First-principles data

the aqueous oxidation of the Ge-Si bond of GeH3-SiH3 (a cluster model of SiGe) by H2O2 with HCl, 3 further explicit waters, etchant at 1 mol/L, its parts already together, one-step oxidation; r²SCAN-D4/SMD//B3LYP-D4 (remark: this method missed its lab check; another saddle is lower in this method; ωB97M-V's barriers for Ge and SiGe are far above those from measured etch rates); free energy of activation ΔG_act (25 °C, max. rise from reactants or any prior minimum): 107.9 kJ mol⁻¹; log10(k_Eyring/s⁻¹) per bond at 25 °C with 1 mol/L pre-associated etchant: -6.1
Si(OSiH3)2F–OSiH3 + H3O⁺(aq) (Si–O acid hydrolysis, SiO2 cluster model), 3 additional explicit H₂O, etchant at 1 mol L⁻¹, alternative pathway (associative) rather than the lowest found; r²SCAN-D4/SMD//B3LYP-D4 (remark: this method missed its lab check; probably too high, as the hydronium must stay beside the bond); free energy of activation ΔG_act (25 °C, max. rise from reactants or any prior minimum): 85.2 kJ mol⁻¹
the aqueous oxidation of the In-P bond of In(OH)2(H2O)-PH2 (a cluster model of InP) by H2O2, no further explicit waters, etchant at 1 mol/L, multistep oxidation; ωB97M-V/C-PCM//B3LYP-D4 (remark: this method missed its lab check; B3LYP-D4 and ωB97M-V disagree, so the saddle may be misplaced; probably too high, as this functional overestimates saddles with a long O-O bond; the metal has fewer neighbors than in many solids, so may react far more easily than its film; the metal may hold too few waters; ωB97M-V's barriers on metals are below measured ones); free energy of activation ΔG_act (25 °C, max. rise from reactants or any prior minimum): 121.7 kJ mol⁻¹; log10 of the Eyring rate constant per bond (s⁻¹) at 25 °C and 1 M etchant: -8.5
aqueous cleavage of the Sn-O bond of Sn(OH)3-OSn(OH)2CH3 (a cluster model of a tin-oxo resist) by OH⁻, hydrolysis reaction, 3 additional explicit waters, etchant concentration 1 mol/L; ωB97M-V/SMD//B3LYP-D4 (remark: this method missed its lab check; the metal has fewer neighbors than in many solids, so may react far more easily than its film; the metal may hold too few waters; ωB97M-V's barriers on metals are below measured ones; forms with a further bridge, which can be much lower, were left out); free energy of activation ΔG_act (25 °C, max. rise from reactants or any prior minimum): 35.6 kJ mol⁻¹; log10 of the Eyring rate constant per bond (s⁻¹) at 25 °C and 1 M etchant: 6.6
aqueous reaction Si(NHSiH3)F2-NHSiH3 + HF + HCl (Si–N cleavage, silicon nitride cluster model), 1 M pre-complexed etchant, +3 explicit H2O, associative route; r²SCAN-D4/SMD//B3LYP-D4 (remark: this method missed its lab check; ωB97M-V's Si-N barriers are far below those from measured etch rates); free energy of activation ΔG_act (25 °C, max. rise from reactants or any prior minimum): 55.9 kJ mol⁻¹; log10(k_Eyring/s⁻¹) per bond at 25 °C with 1 mol/L pre-associated etchant: 3.0
wet-etch reaction in which aqueous HF2⁻ breaks the Ge-Ge bond of germanium modeled as a Ge(GeH3)(OH)F-GeH3 cluster, plus 3 explicit H2O, etchant conc. 1 M, proceeding associatively; PBE0-D3(BJ)/SMD//B3LYP-D4 (remark: this method missed its lab check; ωB97M-V's barriers for Ge and SiGe are far above those from measured etch rates); free energy of activation ΔG_act (25 °C, max. rise from reactants or any prior minimum): 125.6 kJ mol⁻¹; log10 of the Eyring rate constant per bond (s⁻¹) at 25 °C and 1 M etchant: -9.2
oxidation of the Si-Si bond in the silicon cluster model Si(SiH3)(OH)2-SiH3 by H2O2 in aqueous solution, 6 additional explicit water molecules, 1 M etchant, stepwise oxidation, alternative to the lowest pathway found; LC-ωPBE-D3(BJ)/SMD//B3LYP-D4 (remark: this method missed its lab check); free energy of activation ΔG_act (25 °C, max. rise from reactants or any prior minimum): 116.1 kJ mol⁻¹
Si–Si bond cleavage in the silicon cluster model SiF3-SiH3 by OH⁻ in the presence of N(CH3)4⁺ in aqueous solution, explicit solvation by 3 extra waters, 1 molar etchant in preassociated form, associative channel, distinct from the lowest channel identified; LC-ωPBE-D3(BJ)/SMD//B3LYP-D4 (remark: this method missed its lab check; rough, as a constrained structure stands in for a saddle); free energy of activation ΔG_act (25 °C, max. rise from reactants or any prior minimum): 94.0 kJ mol⁻¹